With transition-state theory on HSE06-D3(BJ)//r2SCAN+rVV10, we obtain for the reaction O-H* + HfCl4 → O-HfCl3* + HCl at a full inhibitor layer of butyltrihydroxysilane (bound by Si(nBu)(OH)3 + OH* → SiC4H11O3* + H2O; 4.2 per nm²) on amorphous HfO₂ with 6.7 OH per 100 Å² of surface (1.19 nm² cell, gas at 10 Pa) (remark: not checked against measurements; an unconfirmed saddle; one patch of a glass that a learned potential made; other bonds change too; the reference layer relaxed to a lower form; with estimated vibrations) a log10(k/s⁻¹) from the adsorbed state at 250 °C of 2.4.
With transition-state theory on rev-vdW-DF2//r2SCAN+rVV10, we obtain for the reaction O-[C5H10F3Si]* + MoO2Cl2 → O-MoOCl2(O[C5H10F3Si])* at a full inhibitor layer of (dimethylamino)dimethyl(3,3,3-trifluoropropyl)silane (bound by SiMe2(C2H4CF3)(NMe2) + H* → SiC5H10F3* + C2H7N; 2.1 per nm²), less one molecule per cell, on amorphous SiO₂ with 4.1 OH per 100 Å² of surface (1.45 nm² cell, gas at 10 Pa) (remark: not checked against measurements; one patch of a glass that a learned potential made; the slab has a lower form; with estimated vibrations) a log10(k/s⁻¹) from the adsorbed state at 400 °C of 0.4.
Calculations on the reaction Hf(NMe2)4 → Hf(NMe2)3* + NMe2* (Hf(NMe2)4 = tetrakis(dimethylamido)hafnium) at a full inhibitor layer of phenylphosphonic acid (bound by PhPO3H2 → PC6H6O3* + ½ H2; 2.0 per nm²) on bare W(110) (1.48 nm² cell, gas at 10 Pa) with transition-state theory on optB88-vdW//r2SCAN+rVV10 (remark: not checked against measurements; from a constrained structure, not a true saddle; with estimated vibrations) yield a log10(k/s⁻¹) from the adsorbed state at 250 °C of -15.5.
Calculations on the reaction Hf(NMe2)4 → Hf(NMe2)3* + NMe2* (Hf(NMe2)4 = tetrakis(dimethylamido)hafnium) at a full inhibitor layer of butyltrihydroxysilane (bound by Si(nBu)(OH)3 → SiC4H11O3* + ½ H2; 5.1 per nm²), less one molecule per cell, on clean (0001) facet of Ru (1.57 nm² cell, gas at 10 Pa) with transition-state theory on rev-vdW-DF2//r2SCAN+rVV10 (remark: not checked against measurements; from a constrained structure, not a true saddle; the reference layer relaxed to a lower form; with estimated vibrations) yield a log10(k/s⁻¹) from the adsorbed state at 250 °C of -32.0.